Computed values

| formula | case | theory | remark | reaction energy for chemisorption from the gas, with reaction at the surface (negative = exothermic) [eV] |
|---|---|---|---|---|
| Ta(NMe2)5 adsorbed on Mo(110), with half a layer of O in threefold hollows (2×1) | coverage 0.89 per nm², reacted: split into TaC8H24N4 (on Mo and O) and C2H6N (on Mo), 1 Ta-N bond opened | vdW-DF2 | not checked against measurements; other products may be lower | -0.96 |
| NF3 adsorbed on bare β-Ga2O3(010) | coverage 0.73 per nm², reacted: split into NO (with O from the surface, unbound) and 3 × F (on Ga), 3 F-N bonds opened | ωB97M-V//r2SCAN+rVV10 | not checked against measurements; the surface is metastable, as it has a lower form; other products may be lower | -7.47 |
| SnCl4 adsorbed on a bare NiSi(010) slab, Pnma convention with the shortest lattice constant along b | coverage 0.89 per nm², reacted: split into SnCl2 (on Ni and Si) and 2 × Cl (on Si), 2 Sn-Cl bonds opened | r2SCAN+rVV10 | not checked against measurements; the thin slab distorts; the surface is metastable, as it has a lower form; other products may be lower | -4.30 |
| MeCHO adsorbed on amorphous Si3N4 with 4.3 NH2 and 4.3 NH per nm² | coverage 0.86 per nm², reacted: its O on 1 Si, 1 of its C on 1 N, inserted into a surface bond, and in the surface 1 Si-N bond opened | rev-vdW-DF2//r2SCAN+rVV10 | not checked against measurements; one small patch, and a learned potential made the glass; the surface is metastable, as it has a lower form; other products may be lower | -1.45 |
| Zr(NMe2)4 adsorbed on amorphous HfO2 with 6.7 OH per nm² | coverage 0.84 per nm², reacted: ZrC8H25N4 (with H from the surface, on Hf and O) | r2SCAN+rVV10 | not checked against measurements; one small patch, and a learned potential made the glass; other products may be lower | -2.98 |
| 2,2,6,6-tetramethyl-3,5-heptanedione (enol) adsorbed on Si(100)-(2×1), with one H on each dimer atom | coverage 0.42 per nm², reacted: C11H21O2 (with H from the surface, on Si) | rev-vdW-DF2//r2SCAN+rVV10 | not checked against measurements; other products may be lower | -1.19 |
| HfCl4 on the unpassivated (111) face of bixbyite-phase Y2O3 | coverage 0.52 per nm², reacted: split into HfCl3 (on O and Y) and Cl (on Y), 1 Hf-Cl bond opened | r2SCAN+rVV10 | not checked against measurements; other products may be lower | -5.44 |
| NO on clean Ti(0001) | coverage 0.84 per nm², reacted: split into N (on Ti) and O (on Ti), 1 N-O bond opened | RPBE | the same calculation in r2SCAN+rVV10 missed its lab check; the slab's magnetism is unchecked; other products may be lower | -9.00 |
| AlCl3 adsorbed on bare C54-TiSi2(001) | coverage 0.64 per nm², reacted: 3 of its Cl on 1 Ti, its Al on 2 Si and 2 Ti, inserted into a surface bond, and in the surface 2 Si-Si and 2 Si-Ti bonds opened and 1 Si-Ti and 1 Si-Si bonds formed | optB88-vdW | not checked against measurements; the thin slab distorts; counts from the monomer, though the vapour can be largely dimers; the surface is metastable, as it has a lower form; other products may be lower | -3.11 |
| Hf(NMe2)4 adsorbed on Si0.5Ge0.5(100), with OH on each dimer's Si and H on its Ge, on alternate sides of the row | coverage 0.82 per nm², reacted: HfC8H25N4 (with H from the surface, on O) | ωB97M-V//r2SCAN+rVV10 | not checked against measurements; one random arrangement of the alloy; other products may be lower | -2.61 |
| 1,3-dimethylimidazol-2-ylidene adsorbed on amorphous SiO2 with 2.1 OSiMe3 and 2.1 OH per nm² | coverage 0.69 per nm², reacted: C5H9N2 (with H from the surface, unbound) | RPBE-D3//r2SCAN+rVV10 | not checked against measurements; one small patch, and a learned potential made the glass; the surface is metastable, as it has a lower form; other products may be lower | -1.55 |
| Ga2Cl6-adsorbed hydroxylated α-Al2O3 (0001) surface, 15.3 bridging OH groups/nm² | coverage 0.73 per nm², reacted: split into 2 × GaCl3 (on O), 2 Ga-Cl bonds opened | HSE06-D3//r2SCAN+rVV10 | not checked against measurements; other products may be lower | -3.05 |
| H2S on hydroxyl-covered wurtzite ZnO(0001), bridging OH density 5.6 nm⁻² | coverage 0.92 per nm², reacted: split into SH (on Zn) and H (on O), 1 S-H bond opened | RPBE-D3//r2SCAN+rVV10 | not checked against measurements; the slab has an unscreened polarization field; other products may be lower | -1.96 |
| SiMe2Cl2 adsorbed on bare W(110) | coverage 0.88 per nm², reacted: split into SiC2H6 (on W) and 2 × Cl (on W), 2 Si-Cl bonds opened | rev-vdW-DF2 | the same calculation in r2SCAN+rVV10 missed its lab check; other products may be lower | -2.92 |
| clean Si-Co-Si trilayer-terminated CoSi2(111) with adsorbed F2 | coverage 0.91 per nm², reacted: split into 2 × F (on Si), 1 F-F bond opened | r2SCAN+rVV10 | not checked against measurements | -8.29 |
| SiH2(NEt2)2 adsorbed on bare Ru(0001) | coverage 0.63 per nm², reacted: split into SiC8H20N2 (on Ru) and 2 × H (on Ru), 2 Si-H bonds opened | rev-vdW-DF2 | the same calculation in r2SCAN+rVV10 missed its lab check; other products may be lower | -3.91 |